Nb2WSi2 (niobium tungsten silicide) (No. 127) by r2SCAN => theoretical density 9.26 g/cm^3, decomposition energy (negative if stable) 27 meV per atom, cohesive energy Ec 6.56 eV atom⁻¹, electronic density of states at the Fermi level N(EF) 0.51 per eV per atom
MnMoN2 (P63/mmc) by r2SCAN => theoretical density 7.45 g/cm^3, decomposition energy (negative if stable) -55 meV per atom, cohesive energy Ec 5.26 eV atom⁻¹
LiRuO2 (Pnnm) by r2SCAN => theoretical density 6.70 g/cm^3, decomposition energy (negative if stable) 93 meV per atom, cohesive energy Ec 4.81 eV atom⁻¹, electronic density of states at the Fermi level N(EF) 0.39 per eV per atom
ordered Mg0.25Cd0.25Zn0.5S (No. 82) by r²SCAN+rVV10 => theoretical density 3.83 g/cm^3, decomposition energy (negative if stable) 24 meV per atom, cohesive energy Ec 3.44 eV atom⁻¹
In2CS (No. 122) by r2SCAN => theoretical density 5.48 g/cm^3, decomposition energy (negative if stable) 359 meV per atom, cohesive energy Ec 3.84 eV atom⁻¹
karrooite (MgTi2O5) (Cmcm) by r2SCAN => theoretical density 3.67 g/cm^3, decomposition energy (negative if stable) -2 meV per atom, cohesive energy Ec 6.43 eV atom⁻¹; vs measured: density 3.66 g/cm³
Ge3Te4 (No. 227) by r2SCAN => theoretical density 5.62 g/cm^3, decomposition energy (negative if stable) 117 meV per atom, cohesive energy Ec 2.90 eV atom⁻¹, electronic density of states at the Fermi level N(EF) 0.29 per eV per atom
intermetallic Pr2Cd5 (No. 72) by r2SCAN => theoretical density 7.77 g/cm^3, decomposition energy (negative if stable) 43 meV per atom, electronic density of states at the Fermi level N(EF) 0.38 per eV per atom
Ba4P2O (No. 61) by r²SCAN+rVV10 => theoretical density 4.72 g/cm^3, decomposition energy (negative if stable) -15 meV per atom, cohesive energy Ec 4.41 eV atom⁻¹
orthorhombic sodium metatantalate (No. 62) by r2SCAN => theoretical density 7.15 g/cm^3, decomposition energy (negative if stable) -56 meV per atom, cohesive energy Ec 6.41 eV atom⁻¹; vs measured: density 7.127 g/cm³ (single crystal)
L12 Ni3Ge by r2SCAN => theoretical density 9.37 g/cm^3, decomposition energy (negative if stable) -37 meV per atom, cohesive energy Ec 4.70 eV atom⁻¹, electronic density of states at the Fermi level N(EF) 0.53 per eV per atom
V2GaC (vanadium gallium carbide) (No. 194) by r2SCAN => theoretical density 6.47 g/cm^3, decomposition energy (negative if stable) -62 meV per atom, cohesive energy Ec 5.52 eV atom⁻¹, electronic density of states at the Fermi level N(EF) 0.58 per eV per atom; vs measured: density 6.39 g/cm³ (theoretical density from lattice parameters)
calcite-type aluminium orthoborate (No. 167) by r²SCAN+rVV10 => theoretical density 3.63 g/cm^3, decomposition energy (negative if stable) -21 meV per atom, cohesive energy Ec 6.71 eV atom⁻¹
AgCuCdSiTe4 (No. 82) by r2SCAN => theoretical density 5.74 g/cm^3, decomposition energy (negative if stable) 5 meV per atom, cohesive energy Ec 2.93 eV atom⁻¹
Zr6C2N (No. 136) by r2SCAN => theoretical density 6.42 g/cm^3, decomposition energy (negative if stable) 52 meV per atom, cohesive energy Ec 6.94 eV atom⁻¹, electronic density of states at the Fermi level N(EF) 0.65 per eV per atom
Ag3TiTe4 (silver titanium telluride) (No. 65) by r²SCAN+rVV10 => theoretical density 7.45 g/cm^3, decomposition energy (negative if stable) 108 meV per atom, cohesive energy Ec 3.30 eV atom⁻¹, electronic density of states at the Fermi level N(EF) 0.36 per eV per atom
AgAlSnSe4 (silver aluminum tin selenide) (No. 82) by r²SCAN+rVV10 => theoretical density 5.06 g/cm^3, decomposition energy (negative if stable) 14 meV per atom, cohesive energy Ec 3.61 eV atom⁻¹
Li2CdGeO4 (Pmn21) by r²SCAN+rVV10 => theoretical density 4.77 g/cm^3, decomposition energy (negative if stable) -2 meV per atom, cohesive energy Ec 4.47 eV atom⁻¹
Ni5SbTe2 (No. 139) by r²SCAN+rVV10 => theoretical density 8.24 g/cm^3, decomposition energy (negative if stable) -14 meV per atom, cohesive energy Ec 4.24 eV atom⁻¹, electronic density of states at the Fermi level N(EF) 0.63 per eV per atom
Cu2ZnSiTe2S2 (No. 5) by r²SCAN+rVV10 => theoretical density 5.19 g/cm^3, decomposition energy (negative if stable) 50 meV per atom, cohesive energy Ec 3.64 eV atom⁻¹
La2Rh2Ge (C2/c) by r2SCAN => theoretical density 8.45 g/cm^3, decomposition energy (negative if stable) 40 meV per atom, cohesive energy Ec 5.41 eV atom⁻¹, electronic density of states at the Fermi level N(EF) 0.68 per eV per atom
Ag3O (P-31m) by PBEsol => theoretical density 9.54 g/cm^3, decomposition energy (negative if stable) 5 meV per atom, electronic density of states at the Fermi level N(EF) 0.18 per eV per atom
intermetallic Ni3RhZn4 (No. 47) by r2SCAN => theoretical density 9.31 g/cm^3, decomposition energy (negative if stable) 3 meV per atom, cohesive energy Ec 3.47 eV atom⁻¹, electronic density of states at the Fermi level N(EF) 0.26 per eV per atom
Li4YAs2 (lithium yttrium arsenide) (No. 166) by r2SCAN => theoretical density 3.74 g/cm^3, decomposition energy (negative if stable) 32 meV per atom, cohesive energy Ec 3.27 eV atom⁻¹, electronic density of states at the Fermi level N(EF) 0.24 per eV per atom
intermetallic Ag5Sn3 (No. 63) by r2SCAN => theoretical density 8.94 g/cm^3, decomposition energy (negative if stable) 115 meV per atom, cohesive energy Ec 2.90 eV atom⁻¹, electronic density of states at the Fermi level N(EF) 0.37 per eV per atom
intermetallic DyNiAl (No. 189) by r2SCAN => theoretical density 7.71 g/cm^3, decomposition energy (negative if stable) 8 meV per atom, electronic density of states at the Fermi level N(EF) 0.77 per eV per atom
Hf3GeO8 (No. 121) by r2SCAN => theoretical density 9.43 g/cm^3, decomposition energy (negative if stable) 12 meV per atom, cohesive energy Ec 7.11 eV atom⁻¹
SrRuO4 (I41/a) by r2SCAN => theoretical density 4.80 g/cm^3, decomposition energy (negative if stable) -2 meV per atom, cohesive energy Ec 5.05 eV atom⁻¹
HfV3O9 (hafnium vanadium oxide) (No. 9) by r²SCAN+U => theoretical density 4.44 g/cm^3, decomposition energy (negative if stable) 48 meV per atom
hafnium oxysulfide (No. 198) by r²SCAN+rVV10 => theoretical density 8.28 g/cm^3, decomposition energy (negative if stable) -19 meV per atom, cohesive energy Ec 7.06 eV atom⁻¹
Sc5As4Te (No. 194) by PBEsol => theoretical density 5.24 g/cm^3, decomposition energy (negative if stable) 4 meV per atom, electronic density of states at the Fermi level N(EF) 0.24 per eV per atom
Cr3SiB4 (No. 47) by r2SCAN => theoretical density 5.65 g/cm^3, decomposition energy (negative if stable) 36 meV per atom, cohesive energy Ec 5.30 eV atom⁻¹, electronic density of states at the Fermi level N(EF) 0.31 per eV per atom